First-principles data

## Hf2ZnC (hafnium zinc carbide) (R-3m)
SG4 results
remark: doubtful: it includes the strain energy of another functional's geometry
formation energy: -0.6 eV per atom

## ordered SiS0.5Se1.5 (Cm)
r2SCAN+D3(BJ) results
formation energy: -0.6 eV per atom

## MgSc3In intermetallic (Cmcm)
vdW-DF3-opt1 results
remark: doubtful: it includes the strain energy of another functional's geometry
formation energy: -0.2 eV per atom

## MgRhCoSi (magnesium rhodium cobalt silicide) (F-43m)
MACE-MPA-0 (machine-learned potential) results
formation energy: -0.5 eV per atom

## In8 S2 Se5 Te1 (Pm), atomically thin sheet, 1 monolayer
rVV10 results
formation energy: -0.4 eV per atom

## BaCaNi (P21/m)
PET-OMat-S (machine-learned potential) results
formation energy: -0.1 eV per atom

## Cr5Al8 intermetallic (R3m)
DFT (LDA) results
remark: doubtful: it includes the strain energy of another functional's geometry
formation energy: 0.0 eV per atom
measured: formation enthalpy -197 kJ/mol (γ2)

## Ni5PdSi3 (nickel palladium silicide) (Amm2)
DFT (r2SCAN) results
formation energy: -0.5 eV per atom

## Na4 Nb1 Se6 Ta3 Te2 (Cm)
SevenNet-l3i5 (machine-learned potential) results
formation energy: -0.8 eV per atom

## HfMoO5 (hafnium molybdenum oxide) (C2/c)
DFT (r2SCAN) results
formation energy: -2.7 eV per atom

## ordered Mg0.2Zn0.8Se (I-4)
hybrid DFT (HSE06) results
formation energy: -1.0 eV per atom

## Sc6Cd5Si (scandium cadmium silicide) (Cmmm)
DFT-PBEsol results
formation energy: -0.4 eV per atom

## NiZnGa intermetallic (P42/mmc)
DFT (r2SCAN) results
formation energy: -0.3 eV per atom

## Al8 Ca3 Cu2 Pt2 Sr1 (Cm)
BEEF-vdW results
remark: doubtful: it includes the strain energy of another functional's geometry
formation energy: -0.5 eV per atom

## Hf5Bi4 intermetallic (I4/m)
DFT (r2SCAN) results
formation energy: -0.2 eV per atom

## CuAg3Zn2Si2S8 (C2)
hybrid DFT (HSE06) results
formation energy: -0.6 eV per atom